First-principles data

gas-phase ion-pair formation e⁻ + MoCpCl2 → MoCpCl⁺ + Cl⁻ + e⁻ by PBE0-D3(BJ)//ωB97X-D3(BJ) (remark: not checked against measurements) -> thermochemical threshold at 0 K 6.89 eV
Na-Ga codoped zincblende ZnO with 25% and 25% of the cations replaced, respectively, unstressed, disorder represented by a single Zn24Na12Ga12O48 quasirandom cell by r²SCAN+rVV10 (remark: the same calculation in HSE06 missed its lab check) -> calculated VBM–CBM gap (counting any defect levels) 0.60 eV
wurtzite aluminium nitride [P63mc], O–B complex (O_N–B_Al), most stable geometry for each charge state by r²SCAN (remark: not checked against measurements) -> (0/1-) charge transition level above the VBM 4.55 eV, shift per unit pressure of the (0/-1) defect level measured from the valence band edge, ET − EV 16 meV/GPa, rate of change with pressure of EC − ET for the (0/-1) level 26 meV/GPa
MeCHO adsorbed on Si0.5Ge0.5(100)-(2×1), with one H on each dimer atom, coverage 0.82 per nm², reacted: C2H5O (with H from the surface, on Si) by ωB97M-V//r²SCAN+rVV10 (remark: not checked against measurements; one random arrangement of the alloy; other products may be lower) -> reactive chemisorption energy, gas-phase reference (negative = exothermic) -1.87 eV
the gas-phase reaction GeMe3(nBu) → GeHMe3 + C4H8, C4H8: 1-butene by CCSD(T)//PBE0-D3(BJ) (remark: not checked against measurements) -> reaction enthalpy ΔHr at T = 298 K 107.9 kJ mol⁻¹
EtCp* + O* → cyclo[C(CHCH3)CHCHCHCH]* + OH* on Rh(111) by rev-vdW-DF2 (remark: the barrier may be too low, as DFT didn't follow the whole path) -> dTS(C-H), breaking bond 1.44 angstrom, H-O bond length in the transition state (forming bond) 1.14 angstrom, ν‡ (magnitude of the imaginary frequency, fixed slab) 890 1/cm, Q_ads^TS (Bader, net) -0.69 e, ZPVE correction to the forward barrier height -0.13 eV
amorphous Ta2O5 with 4.7 OH per nm², reaction [C5H7O2]* + MoCl5 → Cl* + [C5H7O2]MoCl4* at a full inhibitor layer of acetylacetone (enol) (bound by Hacac + OH* → C5H7O2* + H2O; 3.1 per nm²), 1.27 nm² cell, gas at 10 Pa by transition-state theory on optB88-vdW//r²SCAN+rVV10 (remark: not checked against measurements; a higher saddle may lie on the way; an unconfirmed saddle; in the adsorbed product the ligand only bridges to the surface; one patch of a glass that a learned potential made; the product can fall back, so it assumes a further step that takes 1 s; the slab has a lower form; with estimated vibrations) -> log10 of the net rate per site in s⁻¹ at 250 °C, ignoring competing reactions -7.2, log10 of the net rate per site in s⁻¹ at 400 °C, ignoring competing reactions -8.5, log10 of the net rate per site in s⁻¹ at 550 °C, ignoring competing reactions -9.3
pristine Cu(111), reaction HfCp2Cl2 → Hf(C5H5)2Cl* + Cl* (HfCp2Cl2 = dichlorobis(cyclopentadienyl)hafnium) at a full inhibitor layer of aniline (bound by aniline → C6H6N* + ½ H2; 5.4 per nm²), less one molecule per cell,, 1.48 nm² supercell, gas pressure 10 Pa by transition-state theory on r²SCAN+rVV10 (remark: not checked against measurements; a surface atom is drawn up, over an unknown barrier; from a constrained structure, not a true saddle; with estimated vibrations) -> log₁₀ of the Arrhenius prefactor for the surface reaction starting from the adsorbed state, in s⁻¹, at 250 °C 12.6, log10[k(250 °C)/s⁻¹] for the adsorbed precursor state reacting -13.9
an isolated pair of neutral P and Mo atoms, lowest electronic state found, classical scattering by the repulsive part of the potential, by centre-of-mass energy by scalar-relativistic MP2 (remark: not checked against measurements; less sure, as one determinant describes the pair poorly) -> σm at 100 eV 3.79 Å², σm at 300 eV 2.32 Å², σm at 1000 eV 1.14 Å², σm at 3000 eV 0.549 Å²
aqueous [Sb(OH)3], trigonal pyramidal, singlet by B3LYP-D4/C-PCM with no outer waters -> shortest Sb–O(hydroxo) bond distance 2.009 angstrom, longest Sb–O(hydroxide) bond length 2.023 angstrom
gas-phase reaction HfCp2Me2 + NH3 → HfCp2Me(NH2) + CH4 by transition-state theory on PBE0-D3(BJ) (remark: not checked against measurements; the barrier from the reactants' complex may be much higher) -> log10 k_eff (s⁻¹) per molecule at 100 Pa co-reactant pressure and 200 °C -6.2, log10 k_eff (s⁻¹) per molecule at 100 Pa co-reactant pressure and 300 °C -4.7, log10 k_eff (s⁻¹) per molecule at 100 Pa co-reactant pressure and 400 °C -3.7
gaseous MoCpCl, name: chloro(cyclopentadienyl)molybdenum by r²SCAN-D4//ωB97X-D3(BJ) (remark: not checked against measurements) -> vertical ionization potential 6.65 eV, first adiabatic ionization energy 6.48 eV, vertical electron affinity (VEA) 0.69 eV, adiabatic electron affinity EA_ad 0.75 eV, first VDE of the corresponding monoanion 0.73 eV
cubic metallic silver (Ag) [Fm-3m], hop of a single Mo impurity into an adjacent Ag vacancy, jump distance 2.9 Å, fractional displacement (0, 0.5, 0.5) by r²SCAN (remark: not checked against measurements; sensitive to the k-points; not relaxed in its magnetic state) -> saddle-point energy relative to the initial state 0.70 eV
pristine Ru(0001), reaction Ti(NMe2)4 → Ti(NMe2)3* + NMe2* (Ti(NMe2)4 = tetrakis(dimethylamido)titanium) at a full inhibitor layer of aniline (bound by aniline → C6H6N* + ½ H2; 1.9 per nm²), slab cell with a surface area of 1.57 nm² by r²SCAN+rVV10 (remark: not checked against measurements; from a constrained structure, not a true saddle) -> apparent barrier (transition state vs. separated reactants) 0.34 eV, activation barrier relative to the adsorbed state 1.32 eV, change in transition-state energy due to the inhibitor (inhibited − uninhibited, most favorable site on each) 3.33 eV
a shorted capacitor of polar (Pca21) Hf0.5Zr0.5O2 (001) between Ta(110) electrodes, 8 cation planes thick, ordered alloy, bcc Ta strained to fit the film, abrupt single-domain model, polarization counted from cubic fluorite by r²SCAN+rVV10 (remark: not checked against measurements) -> Pz(film center)/Pz(bulk) 108 %
monoclinic GaAl7N8 [Cm], Y on the Al site, ordered alloy, Wyckoff position 2a, coordinated by 4 N at an average distance of 1.90 Å by DD-RSH-CAM (remark: a further charge may be stable) -> most positive thermodynamically stable charge state 1 e, minimum stable charge q_min 0.00 e
Si2H6* dissociation to SiH3SiH2* and H* on N(CH3)2-precovered (3.7 nm⁻²), Si-terminated C54-TiSi2(111), lateral cell area: 1.36 nm² by r²SCAN+rVV10//rev-vdW-DF2 (remark: the same calculation in rev-vdW-DF2 missed its lab check on clean surfaces' barriers; the layer rearranges into a higher form than its reference, and a lower one may exist; the barrier may be far too high, as the top wasn't joined to the reactant; no saddle, as the path falls straight to the products) -> maximum of the proposed path's energy profile (separately adsorbed products set to zero) 1.25 eV, apparent activation energy along the proposed path, relative to the reactant in the gas phase 0.52 eV
reaction C2H4* → 2 CH2* on Al-terminated θ-CuAl2(001) by rev-vdW-DF2 (remark: the surface itself rearranges) -> C···C distance in the TS, breaking bond 2.15 angstrom, ν‡ (magnitude of the imaginary frequency, fixed slab) 431 1/cm, Q_ads^TS (Bader, net) -1.93 e, ZPVE correction to the forward barrier height -0.09 eV
a (110) superlattice of rutile TiO2 and ZrO2, 2 and 1 cation planes in turn, stress-free, space group P-1, the ideal rutile cell's axes a ≤ b by r²SCAN+rVV10 (remark: this method missed its lab check; the rutile cell can't hold a distortion that may lower it; undoped rutile TiO2 comes out much too soft) -> soft-mode frequency (E ∥ a) 152 1/cm, frequency of the soft mode polarized along b 152 1/cm, c-axis soft-mode frequency 89 1/cm, soft-mode fraction of the ionic dielectric constant along a 0.36, relative weight of the soft mode in the phonon part of the permittivity (E ∥ b) 0.47, soft-mode share of the c-axis lattice permittivity 0.16
monoclinic (P21/c) HfO2 with Cr on 18.8% of the cation sites and compensating vacancies on 4.69% of the O sites, stress-free, one quasi-random Hf26Cr6O61 cell by LDA (remark: not checked against measurements; the gap is narrow, which makes responses unsure) -> average ion-clamped dielectric constant ε∞ 5.55
Si-O bond-breaking step in the hydrolysis of Zr silicate by liquid water (cluster model Si(OH)3-OZr(OH)3), +3 explicit H2O, pure H2O, associative, not the lowest path found by r²SCAN-D4/SMD//B3LYP-D4 (remark: this method missed its lab check; the metal has fewer neighbors than in many solids, so may react far more easily than its film; the metal may hold too few waters; forms with a further bridge, which can be much lower, were left out) -> ΔG‡(25 °C, largest rise from reactants or any earlier minimum) 79.2 kJ mol⁻¹
trigonal tantalum heminitride (Ta2N) [P-3m1], random substitution of nitrogen by hydrogen, 3.0 defects per 100 lattice sites, i.e. 9% of the N sublattice by r²SCAN on PBEsol geometries -> approximate relative contribution of tantalum to the PDOS at EF 96 %, approximate relative contribution of nitrogen to the PDOS at EF 4 %, approximate relative contribution of hydrogen to the PDOS at EF 0.0 %
elementary step W(CO)2* + * → W(CO)* + CO* on W(110) by optB88-vdW//rev-vdW-DF2 (remark: the same calculation in rev-vdW-DF2 missed its lab check) -> energy barrier for the surface reaction from the adsorbed initial state 1.05 eV
Ga(NEt2)3 adsorbed on α-cristobalite SiO2(101) with 4.9 single silanols per nm², coverage 0.61 per nm², reacted: GaC12H31N3 (with H from the surface, on O) by HSE06-D3//r²SCAN+rVV10 (remark: the same calculation in r2SCAN+rVV10 missed its lab check; counts from the monomer, though the vapour can be largely dimers; other products may be lower) -> reactive chemisorption energy, gas-phase reference (negative = exothermic) -2.70 eV
polar dissociation of an isolated TeH(NCO) molecule to TeH⁺ and NCO⁻ by electron impact by PBE0-D3(BJ)//ωB97X-D3(BJ) (remark: not checked against measurements) -> thermochemical threshold at 0 K 8.07 eV
amorphous InGaZnO4, O atom (bonded to 3 In and 1 Zn; 3.87 Å from the defect) at an O vacancy (charge 0; the missing O was bonded to 1 In and 3 Zn; nearest metals Zn at 1.7 Å, Zn at 1.9 Å, In at 2.0 Å, Zn at 2.5 Å and Ga at 3.5 Å) by r²SCAN (remark: such values missed their lab check; a learned potential made the glass; it may ionize in a larger cell) -> ¹⁷O quadrupole coupling C_Q (eQV_zz/h) 3.31 MHz, ηQ 0.33
bare Co(0001), Si atom (in Cl2Si; bonded to 2 Cl, and to 2 Co of the surface) of reacted SiH2Cl2 (split into Cl2Si (on Co) and 2 × H (on Co)), coverage 1.19 per nm² by PBEsol ΔSCF on r²SCAN+rVV10 geometries (remark: not checked against measurements; other products may be lower) -> binding-energy shift ΔEB of the Si 2p3/2 level from that of Si bound to 2 H and 2 Cl in gaseous SiH2Cl2 after addition of the adsorbate-free surface's work function φ -3.16 eV
Ni-substituted (112)[1-10] STGB (Si site) of C11b MoSi2, 1.22 solute atoms/nm² by r²SCAN (remark: not checked against measurements) -> segregation energy from the same sort of site in bulk MoSi2 (negative if bound) at the most stable site -1.16 eV
an isolated pair of neutral Cr and Sn atoms, lowest electronic state found, relative to the separate atoms by scalar-relativistic PBE0 (remark: not checked against measurements) -> two-body interaction energy at 2.2 Å separation -0.117 eV, two-body interaction energy at 2.4 Å separation -0.928 eV
hydroxylated wurtzite ZnO(0001) surface with 5.6 OH per nm² in bridge sites, C atom (in C2H3O2; bonded to 2 O and C) of reacted acetic acid (split into C2H3O2 (on Zn) and H (on O)), θ = 0.92 nm⁻² by r²SCAN ΔSCF on r²SCAN+rVV10 geometries (remark: not checked against measurements; the slab has an unscreened polarization field; other products may be lower; less sure, as electrons probably drifted into a level that the hole pulls down) -> C 1s XPS chemical shift referenced to the C atom bonded to C and 2 O in the free AcOH molecule -3.41 eV, C 1s BE shift due to final-state effects (ref. C bound to 2 O and C in AcOH vapour) -2.11 eV
HfO2(-111) (monoclinic, hydroxylated, terminal OH 2.3/nm², bridging OH 2.3/nm²), band of the O-H stretch of OH bonded to two Hf (the higher in wavenumber of 2 such; one mode per cell) at the reacting site after the step O-HfCl3* + H2O → O-HfCl2(OH)* + HCl (earlier: HfCl4 binds at O-H and loses Cl as HCl), A_cell = 1.3 nm² by PBEsol (remark: not checked against measurements; the product may have lower forms; rough, from few k-points) -> infrared intensity per cell, sum of the two in-plane polarizations 230 km/mol
2H-tungsten(IV) sulfide, Au on the W site by r²SCAN+rVV10 with HSE06 band edges -> most positive thermodynamically stable charge state 1 e